First-principles data

Calculations on monoclinic CeVCl$_{6}$ (C2/m) with r²SCAN+U+rVV10 yield a Ce local moment of 0.90 μ_B and a V local moment of 1.83 μ_B. With r²SCAN+rVV10, we obtain for orthorhombic La$_{4}$Bi$_{2}$SeS (Imma) an unscreened free-carrier plasma energy ħω_p of 2.86 eV, a lowest bulk plasmon energy of 10.52 eV, an α$_{s}$ (opaque sample) of 64 %, a T$_{lum}$ (film thickness 10 nm) of 48 %, an energy width ΔE of the hyperbolic window of 0.00 eV and an average interband ε₂ between 800 and 2500 nm of 7.6. Calculations on CoIrAsO6 (P-31c) with r²SCAN+U yield a n(As 4p) per atom summed over filled states of 1.1, a centroid of the occupied As 4p PDOS (E$_{F}$ = 0) of -7.00 eV, a n(O 2p) per atom summed over filled states of 4.9 and a centroid of the occupied O 2p PDOS (E$_{F}$ = 0) of -4.42 eV. With DFT (r2SCAN), we obtain for monoclinic Si (C2/m) a valence-band separation E$_{v1}$ − E$_{v2}$ of 0.71 eV. Calculations on Ag2CuNiF6 (P21/c) with r²SCAN+U yield a formation energy per atom of -1.72 eV atom⁻¹. Calculations on rhombohedral Ca$_{2}$LaNbO$_{6}$ (R3) with DFT (r2SCAN) yield a formation energy per atom of -3.31 eV atom⁻¹. With DFT (r2SCAN), we obtain for TiNb2Rh (P4mm) an energy width ΔE of the hyperbolic window of 0.00 eV and an average interband ε₂ between 800 and 2500 nm of 67. Calculations on orthorhombic BaPtGa$_{4}$ (Cmcm) with DFT (r2SCAN) yield a mean Bader effective charge Q$_{B}$ of Ba of 1.14 e, a mean Bader effective charge Q$_{B}$ of Pt of -1.41 e and a mean Bader effective charge Q$_{B}$ of Ga of 0.07 e. Calculations on ZrPt8Al2 (Immm) with DFT (r2SCAN) yield a mean Bader effective charge Q$_{B}$ of Zr of 1.94 e, a mean Bader effective charge Q$_{B}$ of Pt of -0.79 e and a mean Bader effective charge Q$_{B}$ of Al of 2.20 e. Calculations on hexagonal La$_{3}$CuSiSe$_{7}$ (P6$_{3}$) with r²SCAN+SOC yield a spin-splitting energy ΔE (VB) of 100 meV, an α (VB spin splitting) of 0.56 eV Å and a conduction-electron spin splitting of 0.00 meV. With DFT (r2SCAN), we obtain for Cs2AmO2F4 (C2/m) an effective density of states in the valence band at 300 K of 1e+21 per cm³, an energy offset ΔE to the next same-spin valence band of 0.08 eV and an absolute VBM↑–VBM↓ separation of 0.58 eV. Calculations on Mn2Ni9Ir (P4/mmm) with DFT (r2SCAN) yield a Mn local moment of 3.62 μ_B and an Ir local moment of 0.94 μ_B. With DFT (r2SCAN), we obtain for the 119Sn Mössbauer resonance in triclinic CuSn(BO$_{3}$)$_{2}$ (P$\bar{1}$) a Sn Mössbauer shift δ (w.r.t. CaSnO$_{3}$ or SnO$_{2}$) of 0.05 mm/s, a Mössbauer quadrupole splitting of tin of 0.80 mm/s, an electric field gradient V$_{zz}$ at Sn of -9.62 ×10²¹ V/m² and an EFG asymmetry (Sn) of 0.15. With r²SCAN+SOC, we obtain for tetragonal CsRb$_{2}$NbTe$_{4}$ (I$\bar{4}$2m) a split-off energy Δ$_{so}$ of 0.40 eV, a spin-splitting energy ΔE (VB) of 6 meV, an α (VB spin splitting) of 0.15 eV Å, a conduction-electron spin splitting of 0.00 meV and a SOC-induced spin-splitting parameter α (conduction band) of 0.06 eV Å. Calculations on orthorhombic Ta$_{6}$MoFe$_{5}$ (Cmmm) with DFT (r2SCAN) yield a formation energy per atom of -0.05 eV atom⁻¹. With DFT (r2SCAN), we obtain for tetragonal NbNiIrGa (I$\bar{4}$m2) a reflectivity (450 nm) of 51 %, a reflectivity (550 nm) of 53 %, a reflectivity (633 nm) of 59 % and a reflectivity (650 nm) of 59 %. With DFT (r2SCAN), we obtain for monoclinic La$_{3}$Rh$_{4}$Ge$_{2}$ (C2/m) a reflectivity (450 nm) of 51 %, a reflectivity (550 nm) of 53 %, a reflectivity (633 nm) of 55 % and a reflectivity (650 nm) of 55 %. Calculations on AgZn5Al (C2/c) with DFT (r2SCAN) yield a d$_{NN}$(Zn–Zn) of 2.55 angstrom, a distance between the nearest zinc and aluminum atoms of 2.57 angstrom and a distance between the nearest silver and zinc atoms of 2.60 angstrom. With DFT (r2SCAN), we obtain for tetragonal Ti$_{4}$Nb$_{4}$Sn$_{3}$ (I4/mmm) (remark: metallic, and in good metals electrons carry most of the heat) a bulk-to-shear modulus ratio of 2.44, a longitudinal acoustic velocity of 5.36 km/s, a shear sound velocity of 2.76 km/s, an average sound speed v$_{avg}$ of 3.09 km/s, a θ$_{Debye}$ of 348 K and a lower limit of lattice thermal conductivity of 0.87 W/mK. With DFT (r2SCAN), we obtain for orthorhombic Pa$_{2}$U$_{2}$Se$_{7}$ (Imm2) a mean Bader effective charge Q$_{B}$ of Pa of 2.07 e, a mean Bader effective charge Q$_{B}$ of U of 1.81 e and a mean Bader effective charge Q$_{B}$ of Se of -1.11 e. With DFT (r2SCAN), we obtain for tetragonal TiIr$_{5}$Ga$_{4}$ (P4/mmm) a DOS at E$_{F}$ of 0.44 per eV per atom. Calculations on monoclinic Lu$_{2}$Mo$_{3}$O$_{12}$ (C2/c) with DFT (r2SCAN) yield a stiffness coefficient c$_{46}$ of -1.0 GPa. With r²SCAN+rVV10, we obtain for triclinic Bi$_{4}$(P$_{2}$Se$_{6}$)$_{3}$ (P$\bar{1}$) a band gap pressure coefficient of -62.0 meV/GPa, a calculated volumetric deformation potential of the energy gap of 1.51 eV, a calculated rate of change of the minimum vertical gap with the natural logarithm of volume of 1.53 eV and a bulk modulus −V(∂P/∂V) of 24.3 GPa. With r²SCAN+rVV10, we obtain for Ba8P3NBr4 (R-3m) a cell volume per atom of 34.9 Å³ per atom.